gaseous OsO2Cl, name: chlorodioxoosmium; ωB97M-V//ωB97X-D3(BJ); ground-state spin multiplicity 2
gaseous Cu(tfac)2, tfac: trifluoroacetylacetonato; ωB97M-V//PBE0-D3(BJ); ground-state spin multiplicity 2
gaseous NbH2⁺, rearranged, cation of: niobium dihydride; ωB97M-V//ωB97X-D3(BJ); ground-state spin multiplicity 5
gaseous W(CO)5(PMe3); ωB97M-V//PBE0-D3(BJ); ground-state spin multiplicity 1